Computed values

| Formula | Case | Theory | Result |
|---|---|---|---|
| gaseous Ag(thd) | thd: 2,2,6,6-tetramethyl-3,5-heptanedionato | PBE0-D3(BJ) | Ag-O bond length (central atom to ligand) 2.169 angstrom; intrinsic atomic orbital (IAO) charge of the central Ag atom 0.75 e; net atomic charge of the central silver atom by Bader partitioning 0.70 e |
| gaseous Ag(O2CH)⁺ | doublet, cation of: (formato)silver | ωB97X-D3(BJ) | distance from central Ag to ligand O 2.372 angstrom; angle between two Ag–O bonds 52 ° |
| gaseous AgO⁺ | triplet, cation of: silver monoxide | ωB97X-D3(BJ) | Ag–O interatomic distance 2.340 angstrom |